Simulation summary

amorphous oxide of Ga and Zn in the atomic ratio 1:1, Ga atom (bonded to 5 O at 1.86 to 2.11 Å), undefected host, quenched structure no. 1
functional: LAK on r2SCAN geometries
remark: such values missed their lab check; a learned potential made the glass
⁷¹Ga NMR quadrupolar coupling parameter C_Q: -11.4 MHz

stepped silicon (001)-(2×1) surface, rebonded SB edge structure, all other surface sites capped by H, reaction SiHCl3(g) → SiHCl2* + Cl* (dissociative adsorption) at the two atoms of the upper terrace's last dimer (bare Si and bare Si), 4.73 nm² supercell
functional: HSE06-D3(BJ)//r2SCAN+rVV10 with a ωB97M-V cluster correction
remark: not checked against measurements; a bare dimer is flat rather than buckled in some state
energy of the product relative to the separated reactants: -2.49 eV

5-layer stack of WS2 in AbA BcB CbC BaB AcA stacking, sites labeled bottom to top, uppercase for anions and lowercase for cations
functional: HSE06 on r2SCAN+rVV10 geometries
remark: not checked against measurements
VBM at Γ relative to the vacuum level above: -5.602 eV
wavefunction weight on layer 1 from the bottom at the valence band edge E_v: 2 %
wavefunction weight on layer 2 from the bottom at the valence band edge E_v: 14 %
wavefunction weight on layer 3 from the bottom at the valence band edge E_v: 32 %
wavefunction weight on layer 4 from the bottom at the valence band edge E_v: 38 %
wavefunction weight on layer 5 from the bottom at the valence band edge E_v: 13 %

single gas-phase pair of neutral Cu and Ge atoms, lowest electronic state found, positive when Ge carries the partial positive charge
functional: scalar-relativistic r2SCAN
dipole moment function μ(R) at R = 2 Å: -1.04 D

AlN (aluminium nitride), H(N) center, charge state +2, free-carrier scattering neglected, defect concentration 1 × 10²⁰ cm⁻³, directionally averaged
functional: HSE06 (partly with r2SCAN force constants) + T-matrix and Boltzmann transport
remark: the same calculation in r2SCAN missed its lab check on dopants that give free carriers; the defect's scattering is probably a little low
suppression of the phonon thermal conductivity at room temperature: 52 %
thermal resistivity increment ΔW (300 K): 3.2 m K/kW

H/Si₀.₅Ge₀.₅(100)-(2×1) (1 H per dimer atom) + HF (1.6 nm⁻²), recoil ejection of SiF2 from the surface, kick along the outward normal to the group SiF2 as a whole, which has 1 Si-Si and 1 Si-Ge bonds to the surface and whose Si lies 1.45 Å below the highest atom, 1.22 nm² cell at 0 K, one trajectory after a recoil of 4.909 eV
functional: r2SCAN molecular dynamics
potential energy change ΔV at 464.8 fs along the trajectory: 3.93 eV

amorphous Al₂O₃ film on amorphous InGaZnO₄, Al atom (bonded to 4 O at 1.72 to 1.78 Å; 3.4 Å from the defect's centre; 0.9 Å into the amorphous InGaZnO4 from the interface) at an O vacancy with added 2 F (charge 0; 0.5 Å into the amorphous Al2O3 from the interface) in a stack
functional: PBEsol ΔSCF on HSE06 geometries
remark: atoms' shifts narrowly missed their lab check; one small model of the interface; includes a wider rearrangement of the stack; atoms move off their sites; the frozen core made Al's shifts 12% off in test molecules; the band offset between the layers probably has the wrong sign
Al 2p BE shift (reference: mean peak position inside the amorphous Al₂O₃, defect absent): -0.41 eV
Al 2p binding energy shift due to initial-state effects, relative to the line averaged over the interior of the amorphous Al₂O₃ before the defect is introduced: -0.21 eV
final-state relaxation component of the aluminum 2p photoemission shift from the average line inside the amorphous Al₂O₃ before the defect is introduced: -0.20 eV

complexation reaction [Fe(H₂O)₆]³⁺ + C₃H₂O₄²⁻ = [Fe(C₃H₂O₄)(H₂O)₄]⁺ + 2 H₂O in water, ligand, in any protonation state: malonate
functional: r2SCAN-D4/SMD//B3LYP-D4 with 12 explicit outer waters
remark: the same calculation in ωB97M-V/SMD missed its lab check; the method's mean absolute error on like measurements is 1.9 log units
log stability constant (log₁₀ K) at 25 °C: 13.7

GeSi3 (space group P-4m2), P on Si's site, an ordered alloy, on the 1c site with 4 Si neighbours at a mean 2.36 Å
functional: HSE06
remark: a further charge may be stable; this method missed its lab check
highest stable charge q: 1 e
lowest stable charge state: 0.00 e

HfO₂:Ba (Pca2₁, 3.12% cation-site substitution, 1.56% of O sites vacant for charge balance), (111) film, -3% epitaxial strain, one Hf₃₁BaO₆₃ SQS supercell
functional: LDA
remark: not checked against measurements
ε_r^S (static, mean): 20.5
static dielectric constant normal to the film at fixed strain: 22.2
average ion-clamped dielectric constant ε_∞: 5.18
ε_11^S (static, a = long axis): 18.1
static dielectric constant along b at fixed strain: 20.9
static dielectric tensor component ε_33 at fixed strain, with 3 along the polar axis c: 22.5

O-transfer step from adsorbed MoOCl to the Mo(110) surface, MoOCl* → MoCl* + O*
functional: RPBE//rev-vdW-DF2
forward activation barrier from the adsorbed reactant: 0.47 eV

second intermediate in the aqueous cleavage of the Si-Si bond of Si(OSiH3)(SiH3)(OH)-SiH3 (a cluster model of silicon with oxygen) by OH⁻, 3 further explicit waters, etchant at 1 mol/L, associative path; at this point: with the bond broken and a new group on the center
functional: B3LYP-D4/C-PCM
Si–Si distance to the leaving group: 4.233 Å